Calculations on the etch reaction MgF2(s) + 2 H2O(g) → Mg(OH)2(g) + 2 HF(g) of MgF$_{2}$ (bulk) [P42/mnm] with RPBE//r2SCAN+rVV10 (remark: only r2SCAN+rVV10 has a lab check's verdict) yield an energy change of the overall reaction per etched atom of 4.45 eV.

Calculations on an In atom (bonded to 6 O; 2.93 Å from the defect) at interstitial H (charge +1; as a hydroxyl; nearest metals In at 2.4 Å, In at 2.4 Å, In at 2.8 Å, In at 2.9 Å and In at 2.9 Å) in amorphous In-Ga oxide (In:Ga = 3:1) with HSE06 on r2SCAN geometries (remark: such values missed their lab check, which had only other elements; a learned potential made the glass) yield a QCC C_Q for In-115 of 156 MHz.

With HSE06 hybrid DFT, we obtain for V$_{O}$-Mg$_{Ti}$ in rutile TiO$_{2}$ (charge +1, spin 1/2, about C1 symmetry, nucleus: Ti with 5 O at 1.75 to 1.99 Å, 1.99 Å from the atom with the most spin) (remark: this charge is never the stable one) a principal titanium-47 hyperfine parameter closest to zero of 4.60 MHz, a ⁴⁷Ti hyperfine matrix eigenvalue with the second-largest absolute value of 5.09 MHz, a ⁴⁷Ti principal hyperfine coupling constant (largest in magnitude) of 5.27 MHz and a core correction A$_{1c}$ to the isotropic ⁴⁷Ti HFCC of -1.57 MHz.

With HSE06 on r2SCAN+rVV10 geometries, we obtain for HfO$_{2}$ in the tetragonal P42/nmc phase (clamped to the polar phase's (101) plane at +3% biaxial strain, in its own lowest orientation) (remark: not checked against measurements; the tetragonal cell is distorted, and is tetragonal only on average) a computed band-gap energy of 6.5 eV.

With DFT (PBEsol), we obtain for cubic InSb [No. 216] (in shear on (111) along [11-2], other stresses relaxed) a Cauchy shear stress at 21% shear strain of 2.20 GPa, a Cauchy shear stress at 24.5% shear strain of 2.28 GPa, a Cauchy shear stress at 28% shear strain of 2.26 GPa and a Cauchy shear stress at 31.5% shear strain of 2.16 GPa.

Calculations on an M-phase (P21/c) Hf$_{0.5}$Zr$_{0.5}$O$_{2}$ (110) film with 8 layers of metal ions and vacuum on both sides (Hf and Zr in alternate planes, with 1 NH3 taken up on each face per 38 Å² cell) with LDA on r2SCAN+rVV10 geometries (remark: not checked against measurements; sensitive to the arrangement of H) yield an absolute vacuum-level difference between the two surfaces of 0.15 eV.

Calculations on the aqueous complex-formation reaction Pb(C$_{2}$H$_{4}$NO$_{2}$)(H$_{2}$O)$_{3}$⁺ + C$_{2}$H$_{4}$NO$_{2}$⁻ = Pb(C$_{2}$H$_{4}$NO$_{2}$)$_{2}$⁰ + 3 H$_{2}$O (ligand, in any protonation state: glycinate) with DLPNO-CCSD(T)/CBS//B3LYP-D4 plus ωB97M-V/SMD solvation with no outer waters (remark: the same calculation in ωB97M-V/SMD missed its lab check; the method's mean absolute error on like measurements is 9.5 log units) yield a log10 of the stability constant at 25 °C of 11.2.

With RPBE ΔSCF on r2SCAN+rVV10 geometries, we obtain for a surface Ti atom (bonded to H and 5 N; 0.1 Å above the adsorbate-free surface's top heavy atom; one of 2 alike) beside the adsorbed product of the step H2 → H* + H* (H2 dissociates at a bond to H) on bare TiN(100) (coverage 0.86 per nm²) (remark: its lab check passed, but had no case like this; the product may have lower forms) a ΔBE(Ti 2p3/2) vs. the substrate peak of 0.18 eV.

With r2SCAN molecular dynamics, we obtain for the recoil ejection of Cl from the surface of Si(110) with an on-top H monolayer (one per top Si) plus an additional 2.4 HCl per nm² (kick along the outward normal to the Cl atom, which has 1 Cl-Si bond to the surface and lies 1.01 Å below the highest atom, 1.25 nm² cell at 0 K) (remark: this method missed its lab check on differences between elements' cohesive energies) a threshold recoil energy of 9.07 eV and a threshold recoil energy divided by the unrelaxed removal energy of 1.99.

With PBEsol on rescaled r2SCAN geometries, we obtain for cleavage through a sheet of Cr on Ta sites in the (10-10) plane of TaN [P-6m2] (WC-type structure, 2.95 Cr per nm² or 1 per 4 primitive cells of the plane, neutral cell, cut between atomic planes 1.70 Å apart, with N outermost on one side and Ta on the other) (remark: not checked against measurements; may be of another magnetic state) a change in rigid work of separation per Cr atom relative to the pure crystal of -1.84 eV, a peak cohesive stress in unrelaxed cleavage, approximated by the stress at r2SCAN's peak-stress opening of 52.0 GPa and a peak traction change Δσ$_{max}$/σ$_{max}$,0 relative to the pure crystal (estimated at the r²SCAN peak opening) of -17.3 %.

With r2SCAN meta-GGA, we obtain for manganese replacing germanium at the Shockley partial of 90° character in cubic Ge [No. 227] (Burgers vector 1/6⟨112⟩, line along ⟨110⟩, glide plane (111), core structure: glide set, with the single-period reconstruction, one defect per 16.1 Å of line) (remark: not checked against measurements) a charge transition level ε(0/-1) at the dislocation core, relative to the bulk VBM of 0.10 eV, a charge transition level ε(0/-1) in the bulk, relative to the VBM of 0.13 eV and a charge transition level ε(-1/-2) in the bulk, relative to the VBM of 0.29 eV.

Calculations on the point defect F$_{O}$ in bixbyite Sc$_{2}$O$_{3}$ (net spin 0 μB at charge +1 and 1 μB at charge 0) with r2SCAN meta-GGA (remark: from an extrapolated curve; such values missed their lab check) yield an E$_{rel}$ (q = 0, from the q = +1 geometry) of 1.06 eV and a HR factor, q = 0, starting at the q = +1 geometry of 24.

With harmonic transition-state theory on RPBE//rev-vdW-DF2, we obtain for the reaction SiH2Cl2* → SiHCl2* + H* on Si-terminated Mo3Si(110) precovered with 3.7 PF3 per nm² (1.35 nm² cell) (remark: the layer rearranges into a higher form than its reference, and a lower one may exist; an adsorbed state may be short-lived; the reactant is unbound in this method, so this means little) a log10 of the rate constant of the forward reaction in s⁻¹ at 200 °C of 12.4, a log10 of the rate constant of the forward reaction in s⁻¹ at 300 °C of 12.6 and a log10 of the rate constant of the forward reaction in s⁻¹ at 400 °C of 12.7.

With PBEsol on HSE06 geometries, we obtain for the point defect Co$_{Ti}$ in tetragonal SrTiO$_{3}$ [No. 140] (charge -2, spin 3/2, about Ci symmetry, nucleus: Co with 6 O at 2.05 Å, part of the defect and with the most spin) (remark: some of the distortion may be the host's own) a Voronoi spin population of the atom of 2.586 electrons.

Calculations on an O atom (bonded to 2 In, 1 Ga and 1 Zn; 2.79 Å from the defect) at interstitial H (charge +1; as a hydroxyl; nearest metals Ga at 2.3 Å, Ga at 2.6 Å, In at 2.6 Å, In at 3.0 Å and Ga at 3.0 Å) in amorphous InGaZnO_x (In/Ga/Zn molar ratio 2/3/1) with r2SCAN meta-GGA (remark: not checked against measurements; a learned potential made the glass; without the cell's charged background, about 0.2 eV higher per unit of positive charge; with the core hole its sign may differ) yield an initial-state ΔBE(O 1s) vs. the O mean in the defect-free film of 0.00 eV and an initial-state oxygen 1s core-electron binding energy minus that of the same atom without the defect of -0.07 eV.

With harmonic transition-state theory on r2SCAN+rVV10//rev-vdW-DF2, we obtain for H$_{2}$O$_{2}$* → 2 OH* on O-precovered Rh(111) (11.9 O/nm²) (1.01 nm² cell) (remark: the same calculation in rev-vdW-DF2 missed its lab check on clean surfaces' barriers; the energy of spin polarization is rev-vdW-DF2's; the slab's lower magnetic state isn't used) a log10 of the rate constant of the forward reaction in s⁻¹ at 200 °C of 7.2, a log10 of the rate constant of the forward reaction in s⁻¹ at 300 °C of 8.2, a log10 of the rate constant of the forward reaction in s⁻¹ at 400 °C of 8.9 and a log10 of the reverse rate coefficient in s⁻¹ per surface site at 300 °C, for unit coverages of the reacting species of -2.8.

With PBEsol ΔSCF on r2SCAN+rVV10 geometries, we obtain for a C atom (in C8H26N4Zr; bonded to 3 H and N; one of 8 alike) of reacted Zr(NMe2)4 (turned into C8H26N4Zr (with H2 from the slab, on O)) on (101) surface of α-cristobalite SiO$_{2}$ with a single-silanol density of 4.9 nm⁻² (coverage 0.61 per nm²) (remark: not checked against measurements; other products may be lower) a C 1s XPS binding-energy shift referenced to the 8-atom mean for C bonded to 3 H and N in gaseous Zr[N(CH3)2]4 of 0.44 eV.

With r2SCAN with semicore states, we obtain for a Ga atom (bonded to 4 O at 1.78 to 1.90 Å) (the higher in coupling of 2 such) in amorphous Ga-Zn oxide (Ga:Zn = 2:1) (defect-free, quenched sample 7) (remark: such values missed their lab check; a learned potential made the glass; the sign means little, as η is near 1) a ⁷¹Ga quadrupole coupling constant (C_Q) of 33.5 MHz.

Calculations on the surface dissociation step RuHF4* + * → RuF4* + H* on Al/Ru-terminated RuAl(110) with harmonic transition-state theory on optB88-vdW//rev-vdW-DF2 (remark: the same calculation in rev-vdW-DF2 missed its lab check on barriers) yield a log10 of the rate constant of the forward reaction in s⁻¹ at 200 °C of 12.2, a log10 of the rate constant of the forward reaction in s⁻¹ at 300 °C of 12.5, a log10 of the rate constant of the forward reaction in s⁻¹ at 400 °C of 12.7 and a log10 of the reverse rate coefficient in s⁻¹ per surface site at 300 °C, for unit coverages of the reacting species of 4.9.

Calculations on hexagonal MoS$_{2}$ [No. 194] (2H polytype, in tension along [10-10], other stresses relaxed) with r2SCAN+rVV10 yield a Young's modulus E in the linear elastic regime of 215 GPa.

With r2SCAN meta-GGA, we obtain for Cr at the coincidence-lattice interface between Cu(111) and Si-terminated 3C-SiC(111) (one solute atom per 0.72 nm², matched at 13:9 surface cells, rotated by 13.9°, SiC strained by -1.4% and -1.4%) (remark: this method missed its lab check; an idealized interface, with no sites tried inside the SiC; the conductor would break within itself first) a Rice-Wang change in work of separation per solute atom, solute on the Cu fracture surface (negative if embrittling) of 0.41 eV and an areal change in interface separation energy caused by the solute, solute left on the Cu surface of 0.09 J/m2.

Calculations on the point defect Cr$_{In}$ in cubic InAl$_{3}$P$_{4}$ [No. 215] (an ordered alloy) with r2SCAN with HSE06 band edges (remark: this method missed its lab check on levels) yield a zero-phonon transition energy for hole capture by the q = -1 defect of 1.52 eV, a reorganization energy for hole capture by the q = -1 defect of 0.19 eV, an average phonon energy ⟨ħω⟩ for hole trapping at a defect of charge -1 of 37 meV, a Huang–Rhys factor (lower bound) for hole capture in the -1 charge state of 5.1, a classical barrier height E$_{b}$ for nonradiative h⁺ capture at q = -1 of 2.35 eV and a free-to-bound emission linewidth at 300 K (hole capture in charge state -1) of 0.25 eV.

With r2SCAN with half a core hole, we obtain for an O atom (neighbours Zn at 1.99 Å (which has 4 O), Zn at 2.02 Å (5 O), Zn at 2.06 Å (4 O), In at 2.22 Å (6 O)) in amorphous InGaZnO_x (In/Ga/Zn molar ratio 2/1/1) (defect-free, quenched sample 6, 1 eV broadening, energy scale calibrated to ZnO's measured peak) (remark: not checked against measurements; a learned potential made the glass) an O K-edge XAS peak cross-section (1st of 3 peaks) of 1.65 Mb, a X-ray absorption cross-section σ at the 2nd of 3 O K-edge peaks of 0.98 Mb and an oxygen K-edge X-ray absorption cross section at peak 3 of 3 of 0.51 Mb.

Calculations on Cl loss from WO$_{2}$Cl$_{2}$* to give WO$_{2}$Cl* and Cl* on the Si-terminated (112) facet of tetragonal-phase WSi$_{2}$ already covered by 8.0 Cl adatoms per nm² (1.24 nm² cell) with harmonic transition-state theory on optB88-vdW//rev-vdW-DF2 (remark: the same calculation in rev-vdW-DF2 missed its lab check on clean surfaces' barriers; the surface itself rearranges; the layer rearranges into a higher form than its reference, and a lower one may exist; an adsorbed state may be short-lived; the layer has a lower arrangement that the search missed; the saddle has no imaginary mode on a rigid slab; may include a further rebuilding of the surface; may be too fast, as any rise to the separated fragments isn't counted) yield a log10 of the rate constant of the forward reaction in s⁻¹ at 200 °C of 11.2, a log10 of the rate constant of the forward reaction in s⁻¹ at 300 °C of 11.4 and a log10 of the rate constant of the forward reaction in s⁻¹ at 400 °C of 11.6.

With r2SCAN meta-GGA, we obtain for a •N≡Ga2Al dangling bond with an added F, near the interface of SiO$_{2}$ on polar-face Al$_{0.25}$Ga$_{0.75}$N (1.1 Å into the Al0.25Ga0.75N from interface 2, the N face, (000-1), of Al0.25Ga0.75N against SiO2) (remark: one site in one model; the site was built around H, so may be tight; a lower structure may be missing; the passivant doesn't stay bonded at the defect; the defect moves or rebonds away from this site; not checked against measurements) a dissociation energy for release of a free F atom, defect charge q = -1 in both initial and final states of 2.14 eV, a F removal energy referenced to the free atom at E$_{F}$ = (E$_{c}$ + E$_{v}$)/2 of Al$_{0.25}$Ga$_{0.75}$N (positive if bound) of 2.14 eV and an energy gain on capture of a neutral F atom from vacuum (Fermi level at the Al$_{0.25}$Ga$_{0.75}$N conduction-band minimum, positive if exothermic) of 3.18 eV.

Calculations on the point defect Co$_{i}$ in zincblende BAs (charge +1, 2 unpaired electrons, no free-carrier scattering, 1e20 defects/cm³) with r2SCAN + T-matrix and Boltzmann transport (remark: this method missed its lab check on dopants that give free carriers; leaves out scattering by the defect's spin or reorientation) yield a κ$_{lat}$(200 K) of 214 W/(m K), a κ$_{lat}$(400 K) of 124 W/(m K) and a κ$_{lat}$(600 K) of 95.9 W/(m K).

Calculations on the reaction Hf(acac)2* + F* + Sn(acac)2(g) → Hf(acac)3* + SnF(acac)(g) at a top Hf atom (originally bonded to 6 F) on HfOF$_{2}$ in the amorphous phase (1.39 nm² cell) with rev-vdW-DF2//r2SCAN+rVV10 (remark: not checked against measurements; a state may be metastable; crowded by its periodic images; one site of one small amorphous model) yield a ligand uptake energy (negative = exothermic) of -0.23 eV.

With PBE0-D3(BJ)//ωB97X-D3(BJ), we obtain for the gas-phase oxidative addition IrCp + CH4 → IrH(CH3)Cp (remark: the same calculation in ωB97M-V missed its lab check on activation energies; DFT didn't confirm the whole path; strong spin-orbit coupling is left out) a relative enthalpy of the triplet transition state for step 2 of 2 at 298 K (separated reactants = 0) of -76.4 kJ mol⁻¹.

With r2SCAN with HSE06 band edges, we obtain for the point defect C$_{i}$ in zincblende ZnS (remark: a lower state may be missing; an unsure finite-size correction; a charge may not be stable; the host's gap may be too narrow) a transition level ε(3+/2+) measured from the VBM of 0.35 eV and a transition level ε(3+/2+) measured down from the CBM of 3.03 eV.

With r2SCAN+rVV10, we obtain for Na/Ta co-doped SrTiO$_{3}$ perovskite (1 Na replacing Sr and 1 Ta replacing Ti per 8 f.u.) (one quasi-random cell, stress-free, space group Cm, pseudocubic axes a ≤ b ≤ c) (remark: not checked against measurements; the cell is polar, so this may be a frozen ferroelectric's response; omits the quantum motion that keeps real SrTiO3 non-polar; includes local shifts around the defects) an ionic polarisation using formal charges of 13.3 μC/cm².

Calculations on a Ga atom (bonded to 4 O; 3.22 Å from the defect) at interstitial H (charge +1; as a hydroxyl; nearest metals Zn at 2.3 Å, Zn at 2.4 Å, Zn at 2.5 Å, Ga at 2.8 Å and Zn at 2.8 Å) in amorphous In-Ga-Zn oxide (In:Ga:Zn = 1:3:6) with HSE06 on r2SCAN geometries (remark: such values missed their lab check; a learned potential made the glass) yield a ⁷¹Ga quadrupole coupling constant (C_Q) of 15.2 MHz.

Calculations on gaseous YEt2(NH2)⁺ (doublet, rearranged, cation of: amidodiethylyttrium) with ωB97X-D3(BJ) yield a Hirshfeld charge of the yttrium atom of 0.88 e and a Hirshfeld spin on Y of 0.12.